the reaction MeCpH* → (MeCp)* + H* on Rh(100), MeCpH: 1-methylcyclopentadiene; harmonic transition-state theory on optB88-vdW//rev-vdW-DF2 (remark: the same calculation in rev-vdW-DF2 missed its lab check on barriers); decadic logarithm of the forward rate coefficient in s⁻¹ at 200 °C: 11.2; decadic logarithm of the forward rate coefficient in s⁻¹ at 300 °C: 11.5; decadic logarithm of the forward rate coefficient in s⁻¹ at 400 °C: 11.7; log10 of the site-normalized backward rate constant in s⁻¹ at unit coverages, 300 °C: 3.9; log10 of the reactive sticking coefficient at 300 °C: 0.0
the reaction Ir(CH2CHCH2)3* → Ir(CH2CHCH2)2(CH2CHCH)* + H* on Ir(111) precovered with 5.6 NH per nm², 1.61 nm² cell; harmonic transition-state theory on RPBE//rev-vdW-DF2 (remark: the layer has a lower arrangement that the search missed; the search may have missed a lower arrangement of the layer; may be too fast, as any rise to the separated fragments isn't counted; the reactant is unbound in this method, so this means little); decadic logarithm of the forward rate coefficient in s⁻¹ at 200 °C: 0.8; decadic logarithm of the forward rate coefficient in s⁻¹ at 300 °C: 2.9; decadic logarithm of the forward rate coefficient in s⁻¹ at 400 °C: 4.4
elementary step Mo(CH2CHCH2)4* → Mo(CH2CHCH2)3(CH2CHCH)* + H* on NH-covered Mo(110) with 9.1 preadsorbed NH per nm², cell cross-section 1.75 nm^2; harmonic transition-state theory on optB88-vdW//rev-vdW-DF2 (remark: the same calculation in rev-vdW-DF2 missed its lab check on clean surfaces' barriers; the layer rearranges into a higher form than its reference, and a lower one may exist; the layer has a lower arrangement that the search missed; a lower path may have been missed; may be too fast, as any rise to the separated fragments isn't counted); decadic logarithm of the forward rate coefficient in s⁻¹ at 200 °C: 4.2; decadic logarithm of the forward rate coefficient in s⁻¹ at 300 °C: 5.8; decadic logarithm of the forward rate coefficient in s⁻¹ at 400 °C: 7.0
surface step MoCl5* + SiH3* → MoCl4* + SiH3Cl* at MoSi2(110) in its tetragonal phase with mixed Mo/Si termination; harmonic transition-state theory on r2SCAN+rVV10//rev-vdW-DF2 (remark: the same calculation in rev-vdW-DF2 missed its lab check on barriers); log10 of the forward rate coefficient in s⁻¹ per surface site at 200 °C, for unit coverages of the reactants: 6.6; log10 of the forward rate coefficient in s⁻¹ per surface site at 300 °C, for unit coverages of the reactants: 7.6; log10 of the forward rate coefficient in s⁻¹ per surface site at 400 °C, for unit coverages of the reactants: 8.4; log10 of the site-normalized backward rate constant in s⁻¹ at unit coverages, 300 °C: 3.2
elementary step WO(CH3)Cl3* + H* → WOCl3* + CH4* on W(110); harmonic transition-state theory on optB88-vdW//rev-vdW-DF2 (remark: the same calculation in rev-vdW-DF2 missed its lab check on barriers; the barrier may be far too high, as the path may not begin at the reactant's lowest pose); log10 of the forward rate coefficient in s⁻¹ per surface site at 200 °C, for unit coverages of the reactants: 0.4; log10 of the forward rate coefficient in s⁻¹ per surface site at 300 °C, for unit coverages of the reactants: 2.7; log10 of the forward rate coefficient in s⁻¹ per surface site at 400 °C, for unit coverages of the reactants: 4.3; log10 of the site-normalized backward rate constant in s⁻¹ at unit coverages, 300 °C: -3.6
reaction CNH* → NH* + C* on Al-terminated D023-ZrAl3(110); harmonic transition-state theory on r2SCAN+rVV10//rev-vdW-DF2 (remark: the same calculation in rev-vdW-DF2 missed its lab check on barriers); decadic logarithm of the forward rate coefficient in s⁻¹ at 200 °C: 8.3; decadic logarithm of the forward rate coefficient in s⁻¹ at 300 °C: 9.2; decadic logarithm of the forward rate coefficient in s⁻¹ at 400 °C: 9.8; log10 of the site-normalized backward rate constant in s⁻¹ at unit coverages, 300 °C: -2.1
reaction SiH2I2* → SiHI2* + H* on Si-terminated PtSi(011) (axes b < a < c) precovered with 6.3 Cl per nm², cell cross-section 1.58 nm^2; harmonic transition-state theory on r2SCAN+rVV10//rev-vdW-DF2 (remark: the same calculation in rev-vdW-DF2 missed its lab check on clean surfaces' barriers; the surface itself rearranges); decadic logarithm of the forward rate coefficient in s⁻¹ at 200 °C: -1.2; decadic logarithm of the forward rate coefficient in s⁻¹ at 300 °C: 1.1; decadic logarithm of the forward rate coefficient in s⁻¹ at 400 °C: 2.7; log10 of the site-normalized backward rate constant in s⁻¹ at unit coverages, 300 °C: 3.6; log10 of the unblocked reaction probability per gas-surface encounter at 300 °C (no blocking by the layer): -13.3
surface dissociation step CH3OH* + * → CH2OH* + H* on Hf/N-terminated HfN(100); harmonic transition-state theory on RPBE//rev-vdW-DF2; decadic logarithm of the forward rate coefficient in s⁻¹ at 200 °C: -3.9; decadic logarithm of the forward rate coefficient in s⁻¹ at 300 °C: -1.2; decadic logarithm of the forward rate coefficient in s⁻¹ at 400 °C: 0.8; log10 of the site-normalized backward rate constant in s⁻¹ at unit coverages, 300 °C: -4.1; log10 of the reactive sticking coefficient at 300 °C: -15.1